DFT results

## Hg$_3$Tl (#221), DFT-r2SCAN optimised crystal structure
r2SCAN + SOC + Boltzmann transport with a constant mean free path results
remark: the same calculation in r2SCAN missed its lab check
ordinary weak-field Hall coefficient at 295 K (negative if electron-like): -6.12 ×10⁻¹⁰ m³/C

## the reaction Al(C2H5)(Cp)* → Al(C2H5)* + (Cp)* on Al-terminated γ-TiAl(110)
RPBE//rev-vdW-DF2 results
remark: this method puts whole depositions too far uphill
reaction energy (each species adsorbed separately): -0.42 eV

## clean (0001) surface of ruthenium, C atom (in C4H12N2Si; bonded to 3 H and N; one of 4 alike) of reacted SiH2(NMe2)2 (split into C4H13N2Si (on Ru) and H (on Ru)), 0.99 nm⁻² coverage
r2SCAN on r2SCAN+rVV10 geometries results
remark: other products may be lower; the hole is probably overscreened in this small cell; a charge-transfer final state, so the main line may lie higher
Bader charge of C (with the core hole, counting its charge): -0.77 e
adsorbate's gain of Bader electrons with the core hole (which overstates the charge transfer): 0.55

## zinc-blende phase of GaN in which calcium substitution for 12.5% of the cations is compensated by vacancies on 4.17% of the nitrogen sublattice, cell and ions relaxed to zero stress, single Ga$_{42}$Ca$_6$N$_{46}$ SQS cell
r2SCAN+rVV10 results
remark: not checked against measurements
lattice constant a: 4.576 Å

## reaction MoCp(CO)2(NO)* → MoCp(CO)2* + NO* on Mo(110) precovered with 1.7 (Cp) per nm², 1.75 nm² surface supercell
optB88-vdW//rev-vdW-DF2 results
remark: the same calculation in rev-vdW-DF2 missed its lab check on clean surfaces' barriers; the barrier may be too high, as the path starts above the reactants' lowest state
energy of the transition state relative to the gas-phase reactant: -5.44 eV

## InGaZnO$_4$ (amorphous), O atom (bonded to 4 In; 2.79 Å from the defect) at interstitial H (charge -1; as H on metal; nearest metals Zn at 1.8 Å, In at 1.8 Å, In at 2.6 Å, In at 3.2 Å and Ga at 3.3 Å)
r2SCAN results
remark: such values missed their lab check; a learned potential made the glass; usually not the lowest form at this charge; includes a lasting rearrangement of the glass
quadrupole coupling C_Q of ¹⁷O: 3.02 MHz
field-gradient asymmetry η: 0.50

## Ru(tmm)(CO)3 adsorbed on Al-terminated RuAl(100), tmm: trimethylenemethane
rev-vdW-DF2 results
shortest bond from adsorbate Ru to surface Al: 3.12 Å
shortest bond from adsorbate C to surface Al: 2.04 Å
shortest bond from adsorbate O to surface Al: 2.06 Å
longest Ru-C bond length within the adsorbate: 2.32 Å
longest C-C bond length within the adsorbate: 1.49 Å
longest C-O bond length within the adsorbate: 1.20 Å

## amorphous SiO$_2$ with 4.1 OH/nm², tricarbonyl(trimethylenemethane)ruthenium adsorbed on a full inhibitor layer of (tert-butyl)(dimethylamino)dimethylsilane (bound by SiMe2(tBu)(NMe2) + H* → SiC6H15* + C2H7N; 2.1 per nm²), less one molecule per cell,, in-plane cell area 1.45 nm², pressure of the gas 10 Pa
transition-state theory on ωB97M-V//r2SCAN+rVV10 results
remark: not checked against measurements; one patch of a glass that a learned potential made; the slab has a lower form; with estimated vibrations
log10 of the equilibrium fractional coverage by the intact molecule, ignoring reactions (250 °C): -7.3

## rutile tin dioxide (#136), nitrogen-on-oxygen substitution (N$_{\mathrm{O}}$), charge +3, spin 1, about C1 symmetry, nucleus: Sn with 4 O at 1.92 to 2.07 Å and 1 N at 2.22 Å, 2.22 Å from the atom with the most spin
HSE06 results
remark: this charge is never the stable one; the isotropic part lacks core polarization
isotropic ¹¹⁹Sn hyperfine coupling a: -68.3 MHz
axial ¹¹⁹Sn hyperfine coupling b (A∥ = a + 2b): -21.2 MHz

## gaseous BF(NH2)⁺, singlet, cation of: amidofluoroboron
ωB97X-D3(BJ) results
zero-point energy: 0.866 eV
lowest harmonic wavenumber: 374 cm-1
highest harmonic wavenumber: 3588 cm-1

## w-aluminum nitride, carbon-on-nitrogen substitution (C$_{\mathrm{N}}$), μ$_{tot}$(q = +1) = 2 μB, μ$_{tot}$(q = 0) = 1 μB
DD-r2SCAN + one-dimensional multiphonon theory with HSE06 coupling results
remark: from an extrapolated curve; such values missed their lab check badly, and real capture can be far faster
direct multiphonon capture cross-section at 300 K (hole capture at charge 0): 7.2e-16 cm²

## polar orthorhombic (Pca21) Hf$_{0.5}$Zr$_{0.5}$O$_2$ with La on 6.25% of the cation sites and compensating vacancies on 1.56% of the O sites, (001) layer under equibiaxial strain of -3%, one Hf$_{15}$Zr$_{15}$La$_2$O$_{63}$ special quasi-random cell, domain-wall-free switching through Pbcm with oxygen displaced across the cation layers
LDA results
remark: not checked against measurements
switching barrier: 103.5 meV per formula unit
energy of the reversed state relative to the start, with the dopants left in place: 5.1 meV per formula unit
spontaneous polarization (half the charge switched along c): 64.5 μC/cm²

## H-terminated Si(111) (one H per surface Si atom), band of the rock of CH3 bonded to Si (the highest in wavenumber of 3 such; 3 modes per cell) at the reacting site after the step Si-H* + SiMe3(NMe2) → Si-SiMe3* + HNMe2, 1.2 nm² supercell
r2SCAN+rVV10 results
remark: the product may have lower forms
harmonic wavenumber (intensity-weighted mean): 850 cm-1
harmonic wavenumber with D in place of H: 712 cm-1

## amorphous Al$_2$O$_3$ with 7.2 OH groups/nm², intact adsorbed Mo(NMe2)4, 0.90 nm⁻² coverage
r2SCAN on r2SCAN+rVV10 geometries results
remark: one small patch, and a learned potential made the glass; the surface is metastable, as it has a lower form; at best metastable, as a reacted form is lower
shift of the vacuum level by the adsorbate (relative to the adsorbate-free surface): -1.02 eV

## gaseous GeCl3(acac), name: (acetylacetonato)trichlorogermane
ωB97X-D3(BJ) results
shortest Ge-Cl distance (center to ligand): 2.134 Å
longest Ge-Cl distance (center to ligand): 2.179 Å
shortest Ge-O distance (center to ligand): 1.847 Å
longest Ge-O distance (center to ligand): 2.008 Å
smallest Cl-Ge-Cl angle: 97 degrees
largest Cl-Ge-Cl angle: 122 degrees

## yttrium- and cerium-doped Pca2_1 Hf$_{0.5}$Zr$_{0.5}$O$_2$ with the two dopants on 12.5% and 6.25% of the cation sites respectively and 3.12% of the O sites vacant for charge compensation, cell and ions relaxed to zero stress, single Hf$_{13}$Zr$_{13}$Y$_4$Ce$_2$O$_{62}$ SQS cell
r2SCAN+rVV10 results
remark: the polar phase is strongly distorted; a more distorted form of the stress-free polar phase is lower
mean Bader charge of Y: 2.26 e
mean Bader charge of Hf: 2.73 e
mean Bader charge of Zr: 2.68 e
mean Bader charge of Ce: 2.41 e
mean Bader charge of O: -1.36 e